Relaxed structures from a DFT study of B on Ga's site at the As core of the Lomer edge dislocation in GaAs (F-43m)

They can include metastable forms and reference structures, such as a clean host or a free molecule. Learned potentials proposed many of the starting structures, and made any amorphous part.

The defect in the dipole's cell (As280BGa279, charge -1, net moment 1 μB), relaxed in r2SCAN:
560
Lattice="19.9079 -20.1493 -2.0116 19.9108 20.1493 1.9971 0 0 16.0337" pbc="T T T"
Ga 27.815 -0.537 -0.061
Ga 19.942 -18.002 -0.009
As 22.039 -16.564 -0.009
As 18.073 -16.502 -0.007
Ga 24.432 -12.284 -0.01
Ga 20.443 -12.244 -0.008
Ga 16.541 -12.144 -0.005
Ga 12.61 -12.011 -0.024
As 26.51 -10.887 -0.011
As 18.528 -10.755 -0.006
As 22.456 -10.806 -0.008
As 10.613 -10.679 -0.007
As 14.619 -10.7 -0.015
Ga 8.631 -6.676 -0.002
Ga 12.597 -6.675 -0.005
Ga 16.496 -6.567 -0.005
Ga 20.371 -6.475 -0.007
Ga 24.389 -6.459 -0.008
Ga 28.479 -6.381 -0.011
Ga 32.57 -6.384 -0.012
As 10.614 -5.363 -0.003
As 6.726 -5.224 -0.003
As 14.503 -5.225 -0.005
As 18.354 -5.04 -0.006
As 22.321 -5.026 -0.008
As 26.368 -4.966 -0.01
As 34.685 -4.976 -0.013
As 30.523 -4.861 -0.01
Ga 9.396 -1.237 -0.003
Ga 11.832 -1.238 -0.003
Ga 5.547 -0.822 -0.001
Ga 15.68 -0.821 -0.006
Ga 1.531 -0.74 0
Ga 19.692 -0.741 -0.008
Ga 23.722 -0.7 -0.007
Ga 37.304 -0.697 -0.015
Ga 33.208 -0.614 -0.023
Ga 28.78 2.692 1.921
As 19.551 -19.403 1.996
Ga 18.295 -15.089 1.997
Ga 22.256 -15.14 1.995
As 20.331 -13.664 1.997
As 24.344 -13.737 1.995
As 16.468 -13.525 1.997
Ga 18.529 -9.361 1.998
Ga 22.461 -9.359 1.996
Ga 26.504 -9.395 1.993
Ga 10.615 -9.337 1.999
Ga 14.617 -9.348 1.991
As 8.605 -8.022 2
As 12.622 -8.02 1.998
As 16.569 -7.943 1.995
As 20.47 -7.9 1.997
As 24.471 -7.922 1.995
As 28.509 -7.879 1.994
Ga 10.614 -4.031 2.001
Ga 6.843 -3.864 2.002
Ga 14.387 -3.863 2
Ga 18.162 -3.626 1.998
Ga 22.136 -3.593 1.996
Ga 26.25 -3.482 1.977
Ga 34.818 -3.513 1.988
Ga 30.524 -3.348 1.986
As 8.79 -2.513 2.001
As 12.438 -2.514 2.001
As 5.117 -2.215 2.003
As 16.111 -2.214 1.998
As 20.05 -2.147 1.996
As 24.063 -2.114 1.996
As 36.987 -2.119 1.99
As 28.242 -1.953 1.956
As 32.822 -2.01 1.988
Ga 8.181 1.91 2.002
Ga 13.049 1.911 1.999
Ga 4.05 2.1 2.004
Ga 17.179 2.099 1.998
Ga 21.191 2.146 2
Ga 25.116 2.211 1.998
Ga 35.926 2.209 1.99
Ga 32.238 2.668 1.97
As 10.615 3.106 2
As 6.238 3.468 2.002
As 14.992 3.467 1.999
As 19.098 3.583 1.999
As 23.061 3.644 1.997
As 26.76 3.936 1.993
As 34.267 3.92 1.986
As 30.519 4.279 1.992
Ga 8.601 7.718 2.001
Ga 12.634 7.716 1.999
Ga 16.714 7.861 1.997
Ga 20.706 7.899 1.993
Ga 24.621 7.974 1.974
Ga 28.512 8.164 1.994
As 10.617 9.24 2
As 14.634 9.259 1.999
As 18.691 9.335 1.996
As 22.63 9.374 1.986
As 26.506 9.465 1.991
Ga 24.642 13.585 1.994
Ga 16.756 13.682 1.998
Ga 20.771 13.67 1.996
As 18.82 15.12 1.997
As 22.783 15.111 1.996
Ga 19.946 -18.002 4
As 22.042 -16.564 3.999
As 18.077 -16.501 4.002
Ga 24.432 -12.283 3.999
Ga 20.445 -12.242 4.002
Ga 16.54 -12.149 4.002
Ga 12.627 -11.986 4.004
As 26.51 -10.885 3.999
As 18.527 -10.757 4.002
As 22.458 -10.804 4.002
As 10.613 -10.677 4.005
As 14.633 -10.684 4.003
Ga 8.632 -6.68 4.006
Ga 12.597 -6.678 4.003
Ga 16.492 -6.574 4.003
Ga 20.372 -6.474 4
Ga 24.396 -6.45 3.993
Ga 28.48 -6.376 3.996
Ga 32.57 -6.38 3.994
As 10.614 -5.366 4.005
As 6.726 -5.228 4.005
As 14.502 -5.226 4.003
As 18.351 -5.044 4.001
As 22.322 -5.024 4
As 26.376 -4.951 3.987
As 34.686 -4.973 3.993
As 30.524 -4.854 3.991
Ga 9.397 -1.238 4.005
Ga 11.832 -1.238 4.005
Ga 5.55 -0.822 4.007
Ga 15.678 -0.822 4.002
Ga 1.537 -0.741 4.008
Ga 19.691 -0.742 4.001
Ga 23.732 -0.694 4.001
Ga 37.317 -0.697 3.994
Ga 27.814 -0.614 3.993
Ga 33.238 -0.62 3.994
As 7.748 0.529 4.006
As 13.48 0.529 4.003
As 3.675 0.696 4.008
As 17.553 0.696 4.002
As 21.585 0.745 4.003
As 25.616 0.83 4
As 35.433 0.828 3.995
As 31.76 1.34 3.985
As 29.275 1.353 3.957
Ga 10.615 4.633 4.005
Ga 6.402 4.912 4.006
Ga 14.829 4.91 4.003
Ga 18.883 5.007 4.003
Ga 22.842 5.057 4
Ga 26.677 5.301 4.002
Ga 34.364 5.293 3.992
Ga 30.519 5.57 4.001
As 8.581 6.213 4.005
As 12.65 6.212 4.004
As 16.795 6.409 4.004
As 20.808 6.481 4.001
As 24.664 6.627 4
As 28.512 6.834 4
As 32.529 6.829 3.995
Ga 10.617 10.747 4.004
Ga 14.64 10.75 4.003
Ga 18.684 10.782 4
Ga 22.618 10.776 3.992
Ga 26.513 10.811 3.997
As 16.675 12.219 4.002
As 20.675 12.24 3.997
As 24.563 12.213 3.997
As 12.633 12.267 4.004
Ga 22.977 16.524 4.001
Ga 19.007 16.552 4.002
As 21.089 18.002 4.001
As 19.551 -19.403 6.004
Ga 18.295 -15.089 6.006
Ga 22.256 -15.14 6.004
As 20.331 -13.665 6.006
As 24.344 -13.737 6.003
As 16.468 -13.525 6.008
Ga 18.53 -9.361 6.005
Ga 22.466 -9.352 6.005
Ga 26.505 -9.391 6.002
Ga 30.524 -9.399 6.002
Ga 10.615 -9.337 6.011
Ga 14.618 -9.347 6.015
As 8.605 -8.022 6.012
As 12.622 -8.019 6.009
As 16.57 -7.942 6.011
As 20.471 -7.898 6.005
As 24.477 -7.91 6.004
As 28.51 -7.874 6.002
Ga 10.614 -4.031 6.008
Ga 6.843 -3.864 6.009
Ga 14.387 -3.864 6.007
Ga 18.161 -3.627 6.005
Ga 22.135 -3.591 6.004
Ga 26.236 -3.507 6.004
Ga 34.821 -3.515 5.999
Ga 30.527 -3.361 6.001
As 8.79 -2.513 6.008
As 12.438 -2.514 6.008
As 5.118 -2.215 6.011
As 16.11 -2.215 6.006
As 20.048 -2.149 6.005
As 24.062 -2.114 6.005
As 36.99 -2.119 5.997
As 28.229 -2.004 6.002
As 32.826 -2.013 6.001
Ga 8.181 1.91 6.01
Ga 13.048 1.91 6.008
Ga 4.052 2.1 6.012
Ga 17.177 2.099 6.006
Ga 21.189 2.146 6.006
Ga 25.113 2.209 6.004
Ga 35.933 2.209 5.999
Ga 28.788 2.67 6.004
Ga 32.253 2.668 6
As 10.615 3.106 6.009
As 6.239 3.468 6.01
As 14.99 3.467 6.008
As 19.095 3.584 6.007
As 23.058 3.646 6.005
As 26.767 3.926 6.004
As 34.276 3.924 6
As 30.521 4.267 6.002
Ga 8.6 7.719 6.01
Ga 12.632 7.718 6.009
Ga 16.708 7.863 6.008
Ga 20.696 7.903 6.006
Ga 24.594 8.005 6.005
Ga 28.508 8.169 6.003
As 10.616 9.242 6.01
As 14.63 9.261 6.009
As 18.684 9.339 6.007
As 22.609 9.393 6.005
As 26.501 9.469 6.004
Ga 24.642 13.582 6.004
Ga 16.756 13.683 6.006
Ga 20.775 13.664 6.006
As 18.824 15.116 6.006
As 22.784 15.109 6.005
Ga 19.942 -18.002 8.009
As 22.039 -16.565 8.008
As 18.073 -16.502 8.01
Ga 24.432 -12.283 8.007
Ga 20.444 -12.242 8.009
Ga 16.541 -12.144 8.009
Ga 12.61 -12.011 8.032
As 26.51 -10.885 8.005
As 18.528 -10.754 8.01
As 22.458 -10.804 8.007
As 10.613 -10.679 8.017
As 14.619 -10.7 8.021
Ga 8.632 -6.676 8.014
Ga 12.597 -6.675 8.012
Ga 16.497 -6.566 8.011
Ga 20.373 -6.473 8.009
Ga 24.396 -6.449 8.013
Ga 28.48 -6.376 8.009
Ga 32.57 -6.379 8.008
As 10.614 -5.362 8.013
As 6.726 -5.224 8.014
As 14.503 -5.224 8.012
As 18.356 -5.039 8.01
As 22.323 -5.024 8.008
As 26.376 -4.95 8.02
As 34.685 -4.972 8.006
As 30.523 -4.854 8.012
Ga 9.397 -1.238 8.012
Ga 11.832 -1.239 8.012
Ga 5.55 -0.822 8.015
Ga 15.678 -0.822 8.011
Ga 1.537 -0.741 8.016
Ga 19.691 -0.743 8.009
Ga 23.732 -0.695 8.01
Ga 37.317 -0.698 8.002
Ga 27.814 -0.614 8.011
Ga 33.238 -0.62 8.007
As 7.748 0.529 8.014
As 13.48 0.529 8.011
As 3.675 0.696 8.016
As 17.553 0.696 8.009
As 21.585 0.744 8.009
As 25.616 0.83 8.008
As 35.433 0.828 8.003
As 31.76 1.34 8.014
Ga 10.615 4.633 8.013
Ga 6.402 4.911 8.015
Ga 14.829 4.91 8.012
Ga 18.883 5.007 8.011
Ga 22.842 5.057 8.009
Ga 26.677 5.301 8.006
Ga 34.364 5.293 8.007
Ga 30.519 5.57 8.002
As 8.581 6.213 8.014
As 12.65 6.212 8.013
As 16.795 6.409 8.012
As 20.808 6.481 8.01
As 24.664 6.627 8.01
As 28.512 6.834 8.006
As 32.529 6.829 8.007
Ga 14.638 10.753 8.014
Ga 18.683 10.783 8.012
Ga 22.618 10.776 8.018
Ga 26.513 10.811 8.01
As 16.674 12.222 8.012
As 20.675 12.24 8.014
As 24.563 12.213 8.01
As 12.631 12.272 8.013
Ga 22.978 16.523 8.009
Ga 19.009 16.552 8.01
As 21.091 18.002 8.009
As 29.275 1.353 8.051
As 19.542 -19.403 10.013
Ga 18.293 -15.091 10.015
Ga 22.254 -15.141 10.012
As 20.33 -13.665 10.014
As 24.344 -13.738 10.011
As 16.472 -13.519 10.014
Ga 18.53 -9.36 10.014
Ga 22.462 -9.359 10.012
Ga 26.504 -9.395 10.01
Ga 10.614 -9.332 10.018
Ga 14.622 -9.339 10.015
As 8.605 -8.017 10.018
As 12.623 -8.017 10.016
As 16.574 -7.937 10.015
As 20.471 -7.899 10.013
As 24.471 -7.922 10.011
As 28.51 -7.879 10.01
Ga 10.614 -4.029 10.017
Ga 6.843 -3.862 10.018
Ga 14.387 -3.862 10.017
Ga 18.163 -3.624 10.015
Ga 22.136 -3.593 10.012
Ga 26.249 -3.482 10.031
Ga 34.818 -3.513 10.011
Ga 30.523 -3.348 10.017
As 8.79 -2.512 10.017
As 12.439 -2.513 10.018
As 5.117 -2.214 10.019
As 16.112 -2.213 10.015
As 20.051 -2.146 10.015
As 24.063 -2.114 10.015
As 36.986 -2.117 10.007
As 28.242 -1.953 10.049
As 32.822 -2.009 10.014
Ga 8.181 1.91 10.019
Ga 13.049 1.91 10.016
Ga 4.05 2.1 10.021
Ga 17.179 2.099 10.014
Ga 21.191 2.145 10.012
Ga 25.116 2.211 10.01
Ga 35.926 2.208 10.009
Ga 32.238 2.667 10.03
As 10.615 3.106 10.018
As 6.238 3.468 10.019
As 14.992 3.467 10.016
As 19.098 3.583 10.015
As 23.06 3.644 10.012
As 26.76 3.936 10.014
As 34.267 3.92 10.013
As 30.519 4.279 10.012
Ga 8.601 7.719 10.018
Ga 12.634 7.717 10.018
Ga 16.713 7.861 10.018
Ga 20.705 7.899 10.017
Ga 24.62 7.974 10.036
Ga 28.512 8.164 10.012
As 10.617 9.242 10.017
As 14.634 9.26 10.017
As 18.691 9.336 10.016
As 22.63 9.374 10.024
As 26.506 9.465 10.016
Ga 24.642 13.585 10.013
Ga 16.755 13.684 10.017
Ga 20.771 13.671 10.016
As 18.82 15.121 10.016
As 22.784 15.111 10.014
Ga 28.78 2.692 10.086
Ga 19.934 -18.002 12.017
As 22.034 -16.565 12.016
As 18.06 -16.504 12.018
Ga 24.432 -12.284 12.015
Ga 20.444 -12.243 12.018
Ga 16.543 -12.143 12.019
Ga 12.626 -11.986 12.021
As 26.51 -10.887 12.014
As 18.53 -10.754 12.018
As 22.457 -10.806 12.017
As 10.615 -10.673 12.021
As 14.632 -10.685 12.02
Ga 8.632 -6.674 12.023
Ga 12.597 -6.675 12.02
Ga 16.496 -6.567 12.02
Ga 20.371 -6.474 12.017
Ga 24.389 -6.459 12.015
Ga 28.479 -6.381 12.015
Ga 32.57 -6.383 12.014
As 10.614 -5.362 12.022
As 6.726 -5.224 12.023
As 14.503 -5.224 12.021
As 18.354 -5.04 12.019
As 22.321 -5.026 12.016
As 26.368 -4.966 12.018
As 34.685 -4.976 12.012
As 30.523 -4.86 12.014
Ga 9.397 -1.237 12.021
Ga 11.832 -1.237 12.022
Ga 5.547 -0.821 12.024
Ga 15.68 -0.821 12.02
Ga 1.531 -0.74 12.025
Ga 19.693 -0.74 12.02
Ga 23.722 -0.701 12.018
Ga 37.303 -0.696 12.011
Ga 33.207 -0.614 12.024
As 7.746 0.529 12.023
As 13.482 0.529 12.02
As 3.671 0.696 12.025
As 17.557 0.695 12.017
As 21.59 0.744 12.016
As 25.603 0.823 12.012
As 35.413 0.828 12.012
As 31.71 1.35 12.045
Ga 10.618 4.632 12.022
Ga 6.402 4.911 12.023
Ga 14.836 4.909 12.021
Ga 18.897 5.003 12.022
Ga 22.864 5.052 12.022
Ga 34.371 5.302 12.008
As 8.582 6.212 12.022
As 12.654 6.211 12.021
As 16.805 6.406 12.021
As 20.825 6.475 12.02
As 24.715 6.582 12.044
As 28.519 6.834 12.019
As 32.504 6.796 12.04
Ga 10.617 10.747 12.022
Ga 14.64 10.75 12.022
Ga 18.684 10.783 12.02
Ga 22.615 10.781 12.019
Ga 26.515 10.814 12.018
As 16.675 12.22 12.02
As 20.673 12.244 12.019
As 24.564 12.215 12.017
As 12.633 12.268 12.022
Ga 22.977 16.525 12.018
Ga 19.006 16.554 12.02
As 21.089 18.003 12.018
Ga 27.816 -0.537 12.065
Ga 26.741 5.236 12.067
Ga 30.492 5.522 12.05
As 29.21 1.514 12.246
As 19.542 -19.403 14.021
Ga 18.292 -15.091 14.021
Ga 22.254 -15.141 14.02
As 20.329 -13.666 14.021
As 24.343 -13.738 14.019
As 16.472 -13.519 14.024
Ga 18.53 -9.36 14.023
Ga 22.462 -9.359 14.021
Ga 26.503 -9.396 14.019
Ga 10.614 -9.332 14.025
Ga 14.622 -9.339 14.024
As 8.605 -8.017 14.027
As 12.623 -8.017 14.025
As 16.574 -7.937 14.024
As 20.471 -7.899 14.022
As 24.471 -7.922 14.02
As 28.51 -7.88 14.019
Ga 10.614 -4.029 14.026
Ga 6.842 -3.862 14.027
Ga 14.386 -3.863 14.025
Ga 18.161 -3.626 14.023
Ga 22.133 -3.595 14.021
Ga 26.23 -3.508 14.021
Ga 34.818 -3.518 14.016
Ga 30.518 -3.364 14.018
As 8.79 -2.512 14.026
As 12.438 -2.513 14.026
As 5.117 -2.214 14.028
As 16.111 -2.214 14.024
As 20.048 -2.148 14.022
As 24.058 -2.117 14.022
As 36.983 -2.119 14.015
As 28.22 -2.002 14.019
As 32.815 -2.023 14.018
Ga 8.18 1.91 14.027
Ga 13.059 1.911 14.025
Ga 4.046 2.1 14.029
Ga 17.205 2.101 14.023
Ga 21.252 2.148 14.023
Ga 25.22 2.213 14.021
Ga 35.906 2.209 14.016
B 28.885 2.72 14.02
Ga 32.251 2.686 14.016
As 10.619 3.105 14.026
As 6.236 3.468 14.027
As 15.007 3.465 14.024
As 19.136 3.578 14.024
As 23.144 3.642 14.022
As 27.056 3.759 14.02
As 34.263 3.944 14.017
As 30.374 4.129 14.019
Ga 8.601 7.718 14.026
Ga 12.635 7.716 14.025
Ga 16.713 7.861 14.024
Ga 20.705 7.899 14.022
Ga 24.607 7.991 14.021
Ga 28.513 8.17 14.02
As 10.618 9.24 14.025
As 14.634 9.259 14.025
As 18.69 9.335 14.023
As 22.621 9.384 14.022
As 26.505 9.468 14.02
Ga 24.642 13.585 14.021
Ga 16.756 13.682 14.024
Ga 20.771 13.67 14.023
As 18.82 15.12 14.024
As 22.784 15.111 14.022
As 29.21 1.514 15.795
As 7.746 0.529 16.032
As 13.482 0.528 16.029
As 3.671 0.696 16.034
As 17.556 0.695 16.028
As 21.589 0.744 16.03
As 25.603 0.823 16.029
As 35.414 0.827 16.021
As 31.71 1.35 15.988
Ga 10.618 4.632 16.029
Ga 6.402 4.911 16.031
Ga 14.836 4.909 16.027
Ga 18.897 5.003 16.025
Ga 22.864 5.052 16.021
Ga 26.74 5.236 15.974
Ga 34.37 5.303 16.025
Ga 30.493 5.522 15.987
As 8.582 6.212 16.03
As 12.655 6.21 16.029
As 16.805 6.406 16.027
As 20.825 6.475 16.024
As 24.715 6.583 15.998
As 28.519 6.833 16.021
As 32.504 6.796 15.996
Ga 10.617 10.746 16.03
Ga 14.64 10.75 16.029
Ga 18.685 10.782 16.027
Ga 22.616 10.781 16.024
Ga 26.515 10.814 16.023
As 16.675 12.219 16.028
As 20.674 12.243 16.026
As 24.564 12.215 16.024
As 12.633 12.267 16.029
Ga 22.976 16.525 16.026
Ga 19.005 16.554 16.027
As 21.088 18.002 16.026
